Simulation summary

| Formula | Functional | Remark | Result |
|---|---|---|---|
| tetragonal Zr₉S₂ (110) deposited on hexagonal WSe₂ (0001) | r2SCAN+rVV10 with HSE06 band edges | this method failed a lab check: a barrier's change between two metals on one substrate | Schottky barrier Φ_n 0.63 eV; Schottky barrier Φ_p 0.79 eV |
| orthorhombic SrH₂ (001)/hexagonal MoS₂ (0001) stack | r2SCAN+rVV10 with HSE06 band edges | - | valence band offset of SrH₂ with respect to MoS₂ 0.40 eV; conduction band offset of SrH₂ with respect to MoS₂ 3.16 eV |
| R-3m KPrS2(10-14) on Pbcn Rh2S3(100) | r2SCAN+rVV10 | - | work of separation W_sep 1.09 J m⁻²; shortest interatomic distance across the interface 2.53 Å; interface dipole -1.51 eV |
| Cu (111) bonded to Ta-terminated tungsten carbide-structured TaN (101̄1) | r2SCAN+rVV10 | - | work of separation W_sep 3.65 J m⁻²; work of adhesion (capped at twice the metal surface energy) 3.65 J m⁻²; wetting angle 14 degrees; separation between the metal and substrate slabs 2.28 Å |
| F-43m AlP(110) on I-42d AgAlS2(110), fit 2 | DFT-HSE06 | this method missed its lab check | valence band offset of AlP with respect to AgAlS₂ 0.26 eV; conduction band offset of AlP with respect to AgAlS₂ -0.67 eV |
| largely disordered Pb on amorphous ZrO2 with 7 O/nm² between them | DFT-r2SCAN | a learned potential made the glass; this method failed its lab check | WF_eff 4.730 eV |
| Mg (0001) bonded to Sc₂O₃ (110) | r2SCAN+rVV10 with HSE06 band edges | - | Schottky barrier Φ_n 1.61 eV |
| cubic LaPd₃ (111) with a cubic HoHg (111) overlayer | r2SCAN+rVV10 | - | work of separation W_sep 2.30 J m⁻²; shortest interatomic distance across the interface 2.68 Å; work function of HoHg minus that of LaPd₃ -0.93 eV |
| β-AlGaO₃–β-(Al₀.₁₂₅Ga₀.₈₇₅)₂O₃ heterointerface, strained to β-AlGaO₃ (001) | a dielectric-dependent hybrid with spin–orbit coupling | - | conduction band offset of β-(Al0.125Ga0.875)2O3 with respect to β-AlGaO3 -0.786 eV; calculated E_g(β-AlGaO₃) 6.349 eV; calculated E_g(β-(Al0.125Ga0.875)2O3) 5.453 eV |
| cubic TiCoSb (110) with a cubic GaSb (110) overlayer | r2SCAN+rVV10 | - | work of separation W_sep 2.35 J m⁻²; shortest interatomic distance across the interface 2.49 Å; interface dipole -0.08 eV |
| Ag3W on amorphous HfO2 | DFT-r2SCAN | a learned potential made the glass | work function of the separated electrode 4.076 eV; work of adhesion W_ad for rigid separation 0.654 J m⁻² |
| cubic Co₂MnSn (111) deposited on trigonal BaMg₂P₂ (0001) | r2SCAN+rVV10 with HSE06 band edges | this method failed a lab check: a barrier's change between two metals on one substrate | Schottky barrier Φ_n 0.18 eV; Schottky barrier Φ_p 1.58 eV |
| ScGa₂ in contact with AlGaN₂ (101̄0) | r2SCAN with HSE06 band edges | this method failed its lab check | Schottky barrier Φ_n 1.80 eV; Schottky barrier Φ_p 2.39 eV |
| cubic SnF₃ (100) with a cubic CoSi (100) overlayer | r2SCAN+rVV10 | - | shortest interatomic distance across the interface 1.95 Å; interface dipole -0.96 eV |
| interface of Ti3SiC2(0001) on 4H-SiC(0001) | DFT-r2SCAN | the cell has a built-in field; an idealized interface; this method failed its lab check on Si and Ge | n-type SBH 1.03 eV; Φ_Bp 1.57 eV |
| monolayer HfS₂ in contact with ZrTe₂ | r2SCAN+rVV10 | - | work of adhesion W_adh for rigid separation 0.233 J m⁻²; sheet-to-surface distance 3.47 Å; work function Φ of the contact 5.033 eV; vacuum level shift on adding the 2D layer 0.149 eV |
| Bi (0001) bonded to HfGeO₄ (001) | r2SCAN+rVV10 with HSE06 band edges | - | Schottky barrier Φ_n 1.97 eV |
| hexagonal NbN (101̄0) deposited on InSe (0001) (P6̄m2) | r2SCAN+rVV10 with HSE06 band edges | this method failed a lab check: a barrier's change between two metals on one substrate | Schottky barrier Φ_n 0.99 eV; Schottky barrier Φ_p 0.11 eV |
| cubic Ag (100) with a tetragonal LaOCl (001) overlayer | r2SCAN+rVV10 | an idealized interface; this method failed its lab check | ion-relaxed inverse interfacial capacitance C_i⁻¹ 1.4 m²/F; static EOT adder with relaxed ions 0.5 Å |
| monolayer PtSeS stacked on monolayer ZrS₂ | r2SCAN+rVV10 with HSE06 band edges | this method failed a lab check: barrier for holes | valence band offset of ZrS₂ with respect to PtSeS -0.248 eV |
| tetragonal MgTa₂O₆ (100) with a tetragonal Mo₅Si₃ (100) overlayer | r2SCAN+rVV10 | this method failed a lab check: work of separation | work of separation W_sep 1.53 J m⁻² |
| cubic Ag (110) with a cubic ZrO₂ (110) (distorted by relaxation) overlayer | r2SCAN+rVV10 | this method missed its lab check | film material's bulk static relative permittivity normal to the interface 37.8; surface-normal component of the film material's bulk electronic dielectric tensor 5.33 |
| InAsP (P content 31.25%)–InAsP (P content 75%) heterointerface, strained to GaSb (110) | HSE06 with spin–orbit coupling | - | conduction band offset of InAs₀.₂₅P₀.₇₅ with respect to InAs₀.₆₈₇₅P₀.₃₁₂₅ 0.102 eV; valence band offset of InAs₀.₆₈₇₅P₀.₃₁₂₅ with respect to InAs₀.₂₅P₀.₇₅ 0.115 eV; calculated E_g(InAs₀.₆₈₇₅P₀.₃₁₂₅) 0.421 eV; calculated E_g(InAs₀.₂₅P₀.₇₅) 0.638 eV |
| orthorhombic LiC (011) with a hexagonal PtSb (101̄0) overlayer | r2SCAN+rVV10 | - | shortest interatomic distance across the interface 2.18 Å; interface dipole 1.28 eV |